When the (Be_Al–Hᵢ) defect complex in AlN (charge 0, C3v symmetry, local vibrational mode: the only one, mainly a stretch of N-H) is calculated with r²SCAN, the isotope shift of the harmonic wavenumber (D in place of the defect's H) is -963.8 cm-1, the harmonic H/D wavenumber ratio (D in place of the defect's H) is 1.375 and the isotope shift of the harmonic wavenumber (¹⁵N in place of ¹⁴N at an N 1.01 Å from the defect's H) is -6.6 cm-1.